Relaxed structures from a DFT study of these cases:
- an O dangling bond (backed by two Hf) with Cl in place of the O near the interface of amorphous HfO2 on monolayer MoS2
- an O dangling bond (backed by two Hf) near the interface of amorphous HfO2 on monolayer MoS2

They can include metastable forms and reference structures, such as a clean host or a free molecule. Learned potentials proposed many of the starting structures, and made any amorphous part.

A periodic cell (H7Hf46Mo16O96S32, net moment 1 μB), relaxed in HSE06+D3(BJ):
197
Lattice="12.6898 0 0 0 10.9897 0 0 0 19.6023" pbc="T T T"
S 1.278 1.457 1.546
S 4.436 1.463 1.545
S 7.611 1.461 1.528
S 6.024 4.199 1.537
S 9.216 4.197 1.527
S 12.389 4.191 1.536
S 1.285 6.946 1.52
S 10.798 6.936 1.502
S 7.607 6.955 1.517
S 2.873 9.716 1.529
S 9.204 9.729 1.534
S 12.397 9.714 1.501
S 10.802 1.47 1.557
S 2.855 4.197 1.561
S 4.43 6.968 1.554
S 6.023 9.716 1.551
Mo 9.2 6.038 3.045
Mo 1.283 8.782 3.047
Mo 10.811 8.779 3.025
Mo 2.856 0.545 3.087
Mo 6.028 0.55 3.081
Mo 12.385 0.532 3.075
Mo 9.197 0.554 3.07
Mo 1.273 3.283 3.095
Mo 4.448 3.289 3.086
Mo 7.621 3.295 3.062
Mo 10.797 3.302 3.087
Mo 2.86 6.036 3.079
Mo 6.031 6.04 3.064
Mo 12.386 6.035 3.054
Mo 4.446 8.794 3.082
Mo 7.611 8.783 3.055
S 9.218 9.672 4.55
S 1.26 1.442 4.618
S 4.445 1.459 4.625
S 7.612 1.47 4.611
S 10.779 1.451 4.615
S 2.87 4.208 4.628
S 6.042 4.215 4.604
S 9.198 4.224 4.605
S 12.381 4.227 4.616
S 1.276 6.957 4.599
S 4.453 6.955 4.611
S 7.621 6.958 4.59
S 10.784 6.956 4.565
S 2.851 9.694 4.611
S 6.041 9.701 4.618
S 12.389 9.669 4.569
H 9.036 10.111 6.673
H 11.289 7.422 6.928
H 9.022 3.39 7.138
O 2.486 2.012 7.218
O 12.064 2.558 7.334
O 12.149 7.505 7.348
O 11.891 10.652 7.261
H 6.304 5.413 7.443
O 9.151 10.776 7.355
Hf 10.724 1.185 7.545
O 1.596 4.75 7.615
O 6.733 6.275 7.554
O 3.634 6.605 7.645
O 5.327 3.866 7.802
O 4.301 9.784 7.822
O 8.958 2.799 7.901
O 1.899 9.765 7.953
Hf 3.088 0.5 8.314
O 5.168 1.073 8.256
Hf 1.043 2.841 8.33
Hf 3.596 4.717 8.286
O 11.006 4.996 8.332
Hf 12.652 9.277 8.395
O 7.562 8.969 8.486
Hf 0.097 5.809 8.56
Hf 3.244 8.214 8.627
Hf 6.585 2.573 8.662
Hf 5.974 10.204 8.843
O 1.284 7.508 9.055
O 7.495 0.656 9.252
O 1.057 1.103 9.296
Hf 7.204 7.039 9.257
O 10.463 0.7 9.44
O 9.102 6.41 9.434
O 10.705 8.825 9.402
Hf 9.104 10.043 9.405
O 2.96 3.195 9.584
O 7.493 4.351 9.566
Hf 9.618 4.388 9.6
O 5.298 8.068 9.566
O 0.549 4.239 9.874
O 3.72 5.516 10.176
O 3.169 0.152 10.319
O 0.439 9.697 10.348
O 12.207 6.529 10.446
O 5.956 2.514 10.528
O 11.105 3.173 10.584
O 3.061 8.268 10.746
O 5.792 10.545 10.776
Hf 10.223 7.33 10.932
O 8.458 8.519 10.856
O 8.555 2.615 11.039
O 6.495 6.192 11.072
Hf 1.176 0.504 11.186
Hf 0.877 7.935 11.168
Hf 10.31 1.546 11.324
Hf 4.625 6.959 11.286
O 8.882 10.906 11.316
Hf 7.107 1.036 11.431
O 10.27 5.324 11.369
Hf 2.972 3.964 11.46
Hf 6.863 4.131 11.56
Hf 12.21 4.651 11.625
Hf 4.046 10.171 11.857
O 1.523 5.374 11.963
O 1.809 2.276 12.094
O 11.648 8.245 12.117
O 12.056 0.747 12.195
O 4.91 4.208 12.296
O 5.231 8.573 12.493
O 2.081 10.217 12.477
Hf 8.284 9.275 12.769
O 4.567 0.605 13.039
O 8.21 4.66 13.047
O 9.296 7.375 12.996
O 1.533 7.855 13.016
O 6.88 2.403 13.05
O 3.782 6.51 13.126
O 7.147 10.846 13.179
O 9.829 1.671 13.305
O 12.328 3.565 13.361
O 9.972 9.811 13.53
O 2.807 3.998 13.683
O 12.215 6.138 13.651
Hf 1.808 6.05 13.976
Hf 11.082 7.929 14.048
Hf 11.207 0.339 14.135
Hf 1.338 2.578 14.134
O 6.051 5.934 14.206
Hf 8.564 2.997 14.287
Hf 5.037 7.712 14.333
Hf 5.923 0.876 14.442
Hf 4.661 4.448 14.441
Hf 8.089 6.26 14.411
O 7.213 8.287 14.414
Hf 1.626 9.428 14.371
O 12.283 9.573 14.52
O 1.716 0.516 14.657
O 3.581 9.079 14.826
O 4.809 2.478 15.13
Hf 11.599 4.768 15.167
O 10.034 6.173 15.15
O 12.467 1.744 15.344
O 0.966 4.538 15.309
O 10.217 3.262 15.45
O 1.38 7.518 15.36
O 7.55 1.772 15.542
O 7.847 4.518 15.522
O 3.467 5.826 15.459
O 5.725 10.288 15.663
O 10.216 0.522 15.809
O 10.022 8.69 15.888
O 2.282 2.567 16.098
O 12.044 6.5 16.437
O 5.255 7.789 16.363
O 7.87 6.931 16.525
O 5.287 4.475 16.586
Hf 7.068 8.896 16.588
O 1.673 9.656 16.626
Hf 1.303 0.701 16.703
Hf 3.905 9.491 16.836
Hf 11.25 2.078 17.031
Hf 4.251 2.43 17.091
O 11.866 4.06 17.142
Hf 10.26 7.124 17.12
Hf 0.877 7.704 17.24
O 8.103 10.496 17.152
O 3.358 0.508 17.292
Hf 1.248 3.959 17.281
Hf 7.202 5.012 17.342
O 12.105 0.114 17.406
Hf 3.817 5.959 17.439
Hf 10.303 10.185 17.358
Hf 7.772 1.521 17.507
O 1.673 5.891 17.845
O 3.079 7.893 17.794
O 5.824 1.547 17.91
O 11.704 8.443 17.937
O 0.57 2.194 18
O 3.267 3.964 18.039
O 7.853 3.4 18.146
O 5.654 9.447 18.137
O 9.772 1.235 18.183
O 9 5.804 18.183
O 9.091 8.542 18.287
O 5.664 6.033 18.521
H 5.829 10.325 18.498
H 5.842 6.783 19.092
H 8.992 8.364 19.222

A periodic cell (H7Hf46Mo16O96S32, charge -1), relaxed in HSE06+D3(BJ):
197
Lattice="12.6898 0 0 0 10.9897 0 0 0 19.6023" pbc="T T T"
S 1.261 1.388 1.547
S 4.421 1.394 1.542
S 7.599 1.392 1.528
S 6.009 4.131 1.53
S 9.201 4.128 1.521
S 12.373 4.125 1.534
S 1.268 6.881 1.519
S 4.416 6.895 1.544
S 7.598 6.888 1.514
S 10.784 6.874 1.503
S 2.856 9.648 1.527
S 6.011 9.644 1.545
S 12.379 9.647 1.507
S 9.191 9.662 1.545
S 10.786 1.4 1.559
S 2.838 4.127 1.558
Mo 9.188 5.969 3.042
Mo 1.267 8.714 3.049
Mo 10.796 8.711 3.035
Mo 2.842 0.477 3.086
Mo 6.014 0.479 3.077
Mo 9.183 0.488 3.076
Mo 12.37 0.465 3.081
Mo 1.258 3.215 3.095
Mo 4.432 3.221 3.083
Mo 7.606 3.228 3.059
Mo 10.781 3.236 3.084
Mo 2.845 5.968 3.075
Mo 6.017 5.971 3.058
Mo 12.371 5.969 3.054
Mo 4.432 8.723 3.076
Mo 7.596 8.714 3.058
S 1.248 1.375 4.621
S 4.431 1.391 4.622
S 7.594 1.405 4.61
S 10.766 1.391 4.616
S 2.855 4.142 4.625
S 6.026 4.148 4.6
S 9.183 4.156 4.602
S 12.366 4.161 4.613
S 1.262 6.888 4.599
S 4.439 6.885 4.605
S 7.607 6.886 4.587
S 10.77 6.884 4.569
S 2.839 9.623 4.609
S 6.023 9.631 4.616
S 9.2 9.606 4.56
S 12.377 9.604 4.577
H 9.045 10.122 6.672
H 11.255 7.441 6.955
H 9.019 3.419 7.144
O 2.48 2.047 7.219
O 12.059 2.579 7.33
O 12.128 7.526 7.346
O 11.886 10.672 7.252
O 9.149 10.796 7.347
Hf 10.72 1.205 7.546
H 6.3 5.443 7.457
O 1.587 4.779 7.618
O 6.735 6.304 7.558
O 3.624 6.629 7.65
O 5.322 3.896 7.808
O 4.295 9.815 7.813
O 8.948 2.82 7.9
O 1.891 9.798 7.944
Hf 3.085 0.531 8.312
O 5.164 1.103 8.253
Hf 1.034 2.871 8.338
Hf 3.588 4.739 8.299
O 10.992 5.018 8.334
Hf 12.645 9.3 8.395
O 7.561 8.994 8.484
Hf 0.083 5.832 8.569
Hf 3.234 8.246 8.62
Hf 6.586 2.604 8.669
Hf 5.971 10.229 8.839
O 1.268 7.541 9.043
O 7.492 0.681 9.241
O 1.05 1.131 9.295
Hf 7.206 7.062 9.268
O 10.464 0.724 9.437
O 9.104 6.438 9.446
O 10.704 8.852 9.402
Hf 9.101 10.066 9.406
O 2.948 3.221 9.591
O 7.487 4.388 9.57
Hf 9.612 4.414 9.618
O 5.294 8.1 9.555
O 0.528 4.265 9.871
O 3.724 5.533 10.181
O 3.166 0.179 10.31
O 0.434 9.73 10.342
O 5.952 2.542 10.528
O 12.206 6.556 10.453
O 11.101 3.202 10.594
O 3.049 8.293 10.727
O 5.791 10.571 10.768
O 8.457 8.546 10.852
O 8.553 2.643 11.016
Hf 10.226 7.358 10.954
O 6.488 6.227 11.077
Hf 1.171 0.535 11.189
Hf 0.866 7.971 11.173
Hf 10.307 1.573 11.33
Hf 4.614 6.995 11.28
O 8.881 10.937 11.306
Hf 7.106 1.066 11.43
O 10.269 5.352 11.381
Hf 2.993 3.981 11.485
Hf 6.858 4.159 11.578
Hf 12.212 4.675 11.648
Hf 4.043 10.211 11.858
O 1.528 5.378 11.965
O 1.827 2.292 12.102
O 11.651 8.273 12.126
O 12.054 0.775 12.185
O 4.92 4.218 12.305
O 5.199 8.606 12.482
O 2.075 10.241 12.47
Hf 8.286 9.304 12.767
O 4.582 0.655 13.011
O 6.897 2.432 13.044
O 9.303 7.409 12.999
O 1.541 7.876 13.009
O 8.203 4.684 13.059
O 3.776 6.529 13.104
O 7.15 10.878 13.165
O 9.826 1.714 13.303
O 12.345 3.573 13.362
O 9.971 9.845 13.529
O 12.222 6.148 13.648
O 2.822 4.02 13.695
Hf 1.806 6.069 13.977
Hf 11.203 0.375 14.139
Hf 1.358 2.597 14.149
Hf 11.076 7.951 14.082
O 6.05 5.955 14.192
Hf 8.569 3.048 14.317
Hf 5.023 7.729 14.323
O 7.181 8.33 14.35
Hf 5.93 0.908 14.434
Hf 8.079 6.308 14.426
Hf 1.62 9.449 14.373
Hf 4.675 4.478 14.486
O 12.286 9.616 14.502
O 1.749 0.535 14.662
O 3.571 9.091 14.818
O 4.815 2.487 15.124
O 10.04 6.184 15.128
Hf 11.607 4.789 15.195
O 12.488 1.752 15.347
O 0.982 4.556 15.312
O 1.339 7.537 15.348
O 7.555 1.795 15.535
O 10.231 3.273 15.462
O 3.47 5.886 15.451
O 7.876 4.565 15.566
O 5.717 10.311 15.623
O 10.231 0.541 15.816
O 10.066 8.705 15.873
O 2.311 2.591 16.107
O 7.882 7.032 16.43
O 5.249 7.815 16.351
O 12.024 6.487 16.46
Hf 7.052 8.934 16.543
O 5.263 4.491 16.572
O 1.67 9.661 16.625
Hf 1.326 0.711 16.712
Hf 3.892 9.496 16.836
Hf 11.265 2.071 17.047
Hf 4.292 2.466 17.094
O 11.906 4.038 17.14
O 8.13 10.491 17.13
Hf 10.184 7.061 17.163
Hf 0.853 7.692 17.243
O 3.362 0.519 17.294
Hf 1.27 3.966 17.289
Hf 10.332 10.143 17.337
O 12.12 0.12 17.412
Hf 3.869 5.955 17.433
Hf 7.785 1.524 17.501
Hf 7.45 5.111 17.459
O 1.692 5.896 17.842
O 3.097 7.898 17.799
O 5.826 1.49 17.895
O 0.608 2.191 18.02
O 11.712 8.443 17.955
O 3.292 3.977 18.072
O 5.649 9.518 18.11
O 9.776 1.259 18.189
O 7.77 3.362 18.197
O 9.205 5.696 18.192
O 9.107 8.549 18.305
H 5.802 10.437 18.378
O 5.761 6.066 18.493
H 5.908 6.831 19.054
H 9.055 8.349 19.238

A periodic cell (ClH7Hf46Mo16O95S32, charge +1, net moment 1 μB), relaxed in r2SCAN+rVV10:
197
Lattice="12.6898 0 0 0 10.9897 0 0 0 19.6023" pbc="T T T"
S 1.308 1.27 1.596
S 4.464 1.272 1.6
S 7.634 1.275 1.576
S 10.828 1.278 1.599
S 2.886 4.009 1.616
S 6.05 4.014 1.583
S 9.231 3.992 1.608
S 12.42 4.011 1.589
S 1.317 6.758 1.585
S 4.459 6.773 1.61
S 7.642 6.765 1.566
S 10.838 6.765 1.579
S 2.902 9.522 1.591
S 6.053 9.518 1.604
S 9.243 9.531 1.594
S 12.428 9.517 1.562
Mo 12.412 0.343 3.142
Mo 9.223 0.367 3.135
Mo 7.639 3.103 3.14
Mo 12.415 5.85 3.136
Mo 6.065 5.852 3.132
Mo 9.232 5.851 3.116
Mo 1.314 8.591 3.131
Mo 7.641 8.592 3.128
Mo 10.845 8.594 3.116
Mo 2.883 0.355 3.162
Mo 6.056 0.356 3.15
Mo 1.303 3.094 3.168
Mo 4.477 3.1 3.16
Mo 10.827 3.114 3.152
Mo 2.893 5.847 3.16
Mo 4.477 8.599 3.159
S 9.243 9.491 4.645
S 1.285 1.254 4.704
S 4.475 1.268 4.713
S 7.639 1.277 4.7
S 10.805 1.271 4.686
S 2.901 4.016 4.718
S 6.071 4.029 4.694
S 9.228 4.035 4.695
S 12.407 4.038 4.701
S 1.307 6.766 4.7
S 4.494 6.761 4.7
S 7.657 6.768 4.677
S 10.81 6.762 4.666
S 2.887 9.502 4.705
S 6.074 9.509 4.71
S 12.421 9.494 4.667
H 9.036 10.13 6.699
H 9.043 3.424 7.146
H 11.173 7.465 7.092
O 2.478 2.054 7.174
O 11.902 10.691 7.244
O 12.069 2.598 7.3
O 9.153 10.831 7.35
H 6.29 5.45 7.43
O 12.097 7.546 7.359
O 6.69 6.334 7.529
Hf 10.73 1.222 7.562
O 1.591 4.793 7.569
O 3.631 6.666 7.583
O 5.326 3.911 7.757
O 4.308 9.83 7.789
O 8.963 2.83 7.913
O 1.903 9.811 7.936
O 5.167 1.125 8.231
Hf 3.597 4.772 8.239
Hf 3.098 0.546 8.294
Hf 1.042 2.884 8.313
O 11.015 5.015 8.307
Hf 12.656 9.318 8.395
Hf 0.099 5.849 8.536
O 7.565 9.013 8.451
Hf 6.589 2.62 8.642
Hf 3.255 8.257 8.613
Hf 5.978 10.246 8.826
O 1.296 7.542 9.021
O 7.498 0.712 9.23
Hf 7.203 7.081 9.237
O 1.041 1.141 9.267
O 9.114 6.466 9.389
O 10.7 8.878 9.386
Hf 9.095 10.093 9.402
O 10.488 0.728 9.451
O 2.977 3.228 9.529
O 7.474 4.435 9.529
O 5.295 8.123 9.55
Hf 9.607 4.432 9.582
O 0.593 4.29 9.87
O 3.706 5.592 10.115
O 3.17 0.206 10.293
O 0.448 9.73 10.34
O 12.185 6.575 10.409
O 5.943 2.576 10.502
O 11.123 3.223 10.546
O 3.057 8.318 10.743
O 8.437 8.574 10.829
O 5.795 10.607 10.76
Hf 10.208 7.383 10.914
O 8.556 2.691 10.997
O 6.509 6.264 11.068
Hf 0.882 7.951 11.147
Hf 1.164 0.551 11.166
Hf 10.31 1.609 11.312
Hf 4.624 7 11.281
O 8.87 10.97 11.303
Hf 7.098 1.101 11.417
Hf 2.933 4.033 11.397
O 10.252 5.369 11.353
Hf 6.852 4.202 11.53
Hf 12.2 4.711 11.604
Hf 4.044 10.222 11.835
O 1.521 5.487 11.917
O 1.786 2.344 12.048
O 11.643 8.301 12.091
O 12.054 0.8 12.188
O 4.883 4.317 12.236
O 5.254 8.636 12.465
O 2.086 10.294 12.468
Hf 8.271 9.337 12.747
O 4.555 0.664 13.023
O 6.856 2.481 13.023
O 8.199 4.726 13.021
O 9.286 7.434 12.966
O 1.509 7.937 13.005
O 3.77 6.601 13.126
O 7.146 10.92 13.177
O 9.816 1.736 13.289
O 12.309 3.616 13.332
O 9.975 9.875 13.488
O 2.793 4.062 13.628
O 12.205 6.191 13.583
Hf 1.809 6.122 13.952
Hf 11.086 7.985 14.015
Hf 11.196 0.398 14.123
Hf 1.33 2.639 14.101
O 6.035 5.997 14.19
Hf 8.546 3.061 14.262
Hf 5.048 7.8 14.32
Hf 5.906 0.929 14.436
Hf 4.642 4.508 14.396
Hf 8.074 6.325 14.382
O 7.213 8.352 14.401
Hf 1.624 9.505 14.354
O 12.27 9.626 14.54
O 1.711 0.593 14.637
O 3.582 9.159 14.815
O 4.8 2.554 15.114
Hf 11.589 4.835 15.117
O 10.013 6.229 15.104
O 12.454 1.811 15.328
O 0.962 4.618 15.263
O 1.432 7.586 15.345
O 10.2 3.336 15.433
O 3.443 5.853 15.446
O 7.529 1.841 15.521
O 7.832 4.57 15.509
O 5.728 10.336 15.653
O 10.185 0.609 15.79
O 9.898 8.812 15.845
O 2.278 2.643 16.07
O 12.018 6.669 16.295
O 5.267 7.836 16.354
O 7.895 6.952 16.515
O 5.277 4.555 16.572
Hf 7.112 8.936 16.579
O 1.646 9.735 16.612
Hf 1.271 0.778 16.688
Hf 3.918 9.575 16.823
Hf 11.23 2.183 17.011
Hf 10.22 7.23 17.033
Hf 4.226 2.493 17.074
O 11.888 4.162 17.078
Hf 1.25 4.044 17.242
Hf 0.848 7.805 17.195
O 8.075 10.589 17.169
O 3.331 0.578 17.275
Hf 7.104 5.098 17.284
Hf 10.255 10.279 17.33
O 12.066 0.209 17.405
Hf 3.792 6.056 17.416
Hf 7.728 1.612 17.486
O 1.632 5.99 17.809
O 3.077 7.983 17.783
O 5.773 1.547 17.881
O 11.633 8.546 17.877
O 0.562 2.289 17.989
O 3.264 4.053 18.034
O 5.669 9.486 18.133
O 9.73 1.388 18.166
O 7.629 3.482 18.165
O 8.988 8.581 18.237
O 5.642 6.172 18.52
H 5.862 10.372 18.481
Cl 9.522 5.479 18.589
H 5.805 7.042 18.907
H 8.903 8.412 19.181

A periodic cell (ClH7Hf46Mo16O95S32, charge +2), relaxed in r2SCAN+rVV10:
197
Lattice="12.6898 0 0 0 10.9897 0 0 0 19.6023" pbc="T T T"
S 1.333 1.262 1.607
S 4.484 1.264 1.615
S 7.652 1.267 1.587
S 10.851 1.268 1.603
S 2.91 4.003 1.632
S 6.068 4.009 1.596
S 9.249 3.986 1.616
S 12.444 4.002 1.598
S 1.343 6.749 1.601
S 4.481 6.765 1.627
S 7.66 6.757 1.578
S 10.857 6.754 1.588
S 2.924 9.512 1.609
S 6.071 9.508 1.618
S 9.264 9.521 1.601
S 12.454 9.506 1.573
Mo 12.432 0.335 3.149
Mo 9.244 0.357 3.137
Mo 7.658 3.096 3.146
Mo 6.086 5.845 3.147
Mo 9.252 5.843 3.123
Mo 12.432 5.84 3.144
Mo 1.335 8.581 3.147
Mo 7.662 8.584 3.137
Mo 10.866 8.585 3.122
Mo 2.904 0.348 3.178
Mo 6.077 0.348 3.162
Mo 1.325 3.085 3.18
Mo 4.498 3.092 3.174
Mo 10.846 3.106 3.153
Mo 2.916 5.839 3.178
Mo 4.497 8.588 3.175
S 9.267 9.485 4.649
S 1.307 1.249 4.711
S 4.498 1.259 4.725
S 7.665 1.269 4.703
S 10.825 1.264 4.686
S 2.92 4.005 4.729
S 6.096 4.02 4.704
S 9.251 4.026 4.698
S 12.423 4.026 4.704
S 1.324 6.754 4.709
S 4.518 6.752 4.715
S 7.681 6.761 4.686
S 10.83 6.754 4.67
S 2.909 9.492 4.717
S 6.099 9.501 4.719
S 12.437 9.488 4.673
H 9.058 10.124 6.711
H 11.133 7.464 7.144
O 2.465 2.048 7.15
H 9.06 3.425 7.152
O 11.887 10.685 7.226
O 12.068 2.595 7.278
O 9.145 10.843 7.347
H 6.292 5.45 7.43
O 12.073 7.546 7.351
O 6.693 6.336 7.515
Hf 10.726 1.223 7.578
O 1.584 4.795 7.554
O 3.622 6.672 7.559
O 5.32 3.913 7.742
O 4.299 9.833 7.782
O 8.972 2.822 7.911
O 1.894 9.814 7.922
O 5.159 1.126 8.221
Hf 3.592 4.778 8.227
Hf 3.09 0.545 8.29
Hf 1.034 2.887 8.309
O 11.007 5.013 8.298
O 7.56 9.016 8.445
Hf 12.646 9.318 8.391
Hf 0.092 5.851 8.531
Hf 6.581 2.619 8.641
Hf 3.246 8.258 8.605
Hf 5.971 10.247 8.823
O 1.284 7.547 9.006
O 7.491 0.715 9.227
Hf 7.198 7.085 9.231
O 1.03 1.142 9.255
O 9.107 6.466 9.386
O 10.691 8.876 9.378
Hf 9.088 10.094 9.406
O 10.495 0.719 9.46
O 2.968 3.224 9.505
O 7.469 4.43 9.52
O 5.287 8.122 9.539
Hf 9.6 4.432 9.583
O 0.587 4.291 9.858
O 3.696 5.592 10.099
O 3.159 0.205 10.285
O 0.439 9.731 10.332
O 12.179 6.576 10.403
O 5.934 2.577 10.498
O 11.119 3.221 10.54
O 3.048 8.315 10.734
O 8.431 8.575 10.827
O 5.786 10.609 10.754
Hf 10.201 7.382 10.914
O 8.55 2.694 10.998
O 6.501 6.263 11.056
Hf 0.874 7.953 11.143
Hf 1.152 0.551 11.161
Hf 10.304 1.611 11.319
O 10.246 5.368 11.35
Hf 4.615 6.998 11.276
O 8.864 10.973 11.304
Hf 7.089 1.103 11.417
Hf 2.924 4.03 11.387
Hf 6.844 4.204 11.524
Hf 12.195 4.712 11.602
Hf 4.037 10.223 11.831
O 1.517 5.486 11.907
O 1.776 2.347 12.036
O 11.636 8.304 12.089
O 12.048 0.799 12.194
O 4.873 4.326 12.224
O 5.246 8.635 12.457
O 2.077 10.297 12.462
Hf 8.266 9.339 12.748
O 4.548 0.666 13.018
O 6.845 2.484 13.021
O 8.189 4.728 13.018
O 9.28 7.435 12.964
O 1.499 7.94 13
O 3.763 6.604 13.123
O 7.137 10.92 13.175
O 9.808 1.735 13.294
O 12.299 3.613 13.328
O 9.97 9.875 13.495
O 2.786 4.061 13.617
O 12.196 6.187 13.567
Hf 1.804 6.124 13.944
Hf 11.086 7.983 14.014
Hf 11.188 0.397 14.129
Hf 1.323 2.64 14.095
O 6.026 5.998 14.188
Hf 8.537 3.064 14.26
Hf 5.042 7.803 14.315
Hf 1.621 9.51 14.35
Hf 5.896 0.933 14.432
Hf 4.634 4.508 14.387
Hf 8.065 6.325 14.377
O 7.207 8.355 14.4
O 12.264 9.624 14.547
O 1.704 0.598 14.634
O 3.583 9.173 14.81
O 4.794 2.559 15.113
Hf 11.581 4.838 15.105
O 10.001 6.228 15.103
O 12.448 1.815 15.331
O 0.953 4.623 15.254
O 1.446 7.59 15.339
O 10.193 3.338 15.432
O 3.435 5.847 15.443
O 7.523 1.842 15.519
O 7.822 4.57 15.511
O 5.73 10.35 15.667
O 10.177 0.614 15.8
O 9.871 8.821 15.858
O 2.272 2.65 16.068
O 12.008 6.702 16.258
O 5.265 7.843 16.349
O 7.887 6.951 16.521
O 5.268 4.557 16.577
Hf 7.115 8.942 16.575
O 1.644 9.742 16.609
Hf 1.266 0.785 16.687
Hf 3.917 9.582 16.82
Hf 11.226 2.194 17.01
Hf 10.21 7.233 17.027
Hf 4.216 2.506 17.071
O 11.879 4.181 17.072
Hf 1.241 4.055 17.235
Hf 0.842 7.816 17.182
O 8.068 10.596 17.198
O 3.33 0.587 17.277
Hf 7.088 5.106 17.28
Hf 10.252 10.282 17.34
O 12.062 0.215 17.413
Hf 3.781 6.063 17.41
Hf 7.727 1.618 17.481
O 1.618 6.001 17.803
O 3.074 7.991 17.783
O 5.773 1.573 17.891
O 11.625 8.546 17.88
O 0.553 2.302 17.988
O 3.251 4.063 18.038
O 5.67 9.474 18.142
O 9.727 1.405 18.177
O 7.621 3.492 18.18
O 8.98 8.579 18.246
O 5.63 6.193 18.524
H 5.874 10.354 18.495
Cl 9.518 5.488 18.611
H 5.788 7.091 18.847
H 8.884 8.368 19.179
